DFT results

* Ba2SH2 (P-3m1), at 1.5 GPa: MN15-L calculated smallest direct gap 2.057 eV